Simulation summary

Compound	System	Method	Remark	Average inclination of the tails to the substrate normal [°]
bare tetragonal SrTiO3(001), TiO2-ended	ordered monolayer of the sulfonic acid C6H6O3S (R-SO3H → RSO3* + H*, R = phenyl, H* on a surface anion), Γ = 2.2 molecules nm⁻², 2/cell	rev-vdW-DF2	this kind of calculation missed its lab check; such tilts were far too large	73
bare Ag(111)	ordered monolayer of the alkyne C20H38 (R-C≡CH → RCC* + ½ H2, R = octadecyl), 3.97 molecules per nm², 2 per cell	rev-vdW-DF2	this kind of calculation missed its lab check; such tilts were far too large	47.5
bare Nb(110)	ordered monolayer of the thiol C6H6S (R-SH → RS* + ½ H2, R = phenyl), 4.34 molecules per nm², 2 per cell	rev-vdW-DF2	this kind of calculation missed its lab check; such tilts were far too large	1.5
clean rutile SnO2 (110) surface	ordered monolayer of the thiol C6H6S (R-SH → RS* + H*, R = phenyl, H* on a surface anion), Γ = 4.66 molecules nm⁻², 2/cell	rev-vdW-DF2	this kind of calculation missed its lab check; sensitive to the slab's thickness; such tilts were far too large	35
bare (110) surface of RuAl	ordered monolayer of the phosphonic acid C11H26NO3P (R-PO(OH)2 → RPO3H* + ½ H2, R = 11-aminoundecyl), Γ = 3.19 molecules nm⁻², 2/cell	rev-vdW-DF2	this kind of calculation missed its lab check; r2SCAN+rVV10's magnetism here may be an artefact; such tilts were far too large	57.5
bare Cu(110) surface	ordered monolayer of the phosphonic acid C8H19O3P (R-PO(OH)2 → RPO3H* + ½ H2, R = octyl), Γ = 3.19 molecules nm⁻², 2/cell	rev-vdW-DF2	this kind of calculation missed its lab check; such tilts were far too large	56.5
clean alpha-Al2O3 (1-102)	ordered monolayer of the phosphonic acid C6H7O3P (R-PO(OH)2 → RPO3H* + H*, R = phenyl, H* on a surface anion), Γ = 2.74 molecules nm⁻², 2/cell	rev-vdW-DF2	this kind of calculation missed its lab check; such tilts were far too large; protons moved, so the layer isn't quite the equation's product	54
bare wurtzite ZnO(10-10)	ordered monolayer of the amine C6H7N (R-NH2 → RNH2*, R = phenyl), 2.39 molecules per nm², 2 per cell	rev-vdW-DF2	this kind of calculation missed its lab check; such tilts were far too large	63.5
clean h-La2O3(0001) surface	ordered monolayer of the phosphonic acid C6H7O3P (R-PO(OH)2 → RPO3H* + H*, R = phenyl, H* on a surface anion), Γ = 2.99 molecules nm⁻², 2/cell	rev-vdW-DF2	this kind of calculation missed its lab check; such tilts were far too large; protons moved, so the layer isn't quite the equation's product; includes a rearrangement of the surface	20.5
bare (100) surface of TiN	ordered monolayer of the sulfonic acid C8H18O3S (R-SO3H → RSO3* + ½ H2, R = octyl), Γ = 4.48 molecules nm⁻², 2/cell	rev-vdW-DF2	this kind of calculation missed its lab check; such tilts were far too large	39
bare Ir(111) surface	ordered monolayer of the amine C8H19N (R-NH2 → RNH2*, R = octyl), Γ = 4.49 molecules nm⁻², 2/cell	rev-vdW-DF2	this kind of calculation missed its lab check; such tilts were far too large	35.5
bare Ni(111) surface	ordered monolayer of the phosphonic acid C12H11O3P (R-PO(OH)2 → RPO3H* + ½ H2, R = biphenyl-4-yl), Γ = 3.85 molecules nm⁻², 2/cell	rev-vdW-DF2	this kind of calculation missed its lab check; such tilts were far too large	33.5
bare GaN(10-10)	ordered monolayer of the phosphonic acid C11H23O3P (R-PO(OH)2 → RPO3H* + H*, R = undec-10-enyl, H* on a surface anion), 2.43 molecules per nm², 2 per cell	rev-vdW-DF2	this kind of calculation missed its lab check; such tilts were far too large; protons moved, so the layer isn't quite the equation's product	63.5
bare CoSi2(111), ending in a Si-Co-Si trilayer	ordered monolayer of the amine C12H27N (R-NH2 → RNH2*, R = dodecyl), Γ = 3.28 molecules nm⁻², 2/cell	rev-vdW-DF2	this kind of calculation missed its lab check; such tilts were far too large	55
bare Au(111) surface	ordered monolayer of the carboxylic acid C7H6O2 (R-COOH → RCOO* + ½ H2, R = phenyl), Γ = 3.92 molecules nm⁻², 2/cell	rev-vdW-DF2	this kind of calculation missed its lab check; such tilts were far too large; without the herringbone reconstruction	13.5
4H-SiC(0001):OH, with a 1:1 ratio of OH to top-layer Si atoms	ordered monolayer of the silanetriol C6H8O3Si (O-H* + R-Si(OH)3 → O-Si(OH)2R* + H2O, R = phenyl), Γ = 3.49 molecules nm⁻², 2/cell	rev-vdW-DF2	this kind of calculation missed its lab check; on the hexagonally stacked one of this polytype's two terraces; such tilts were far too large; the silanes aren't cross-linked	36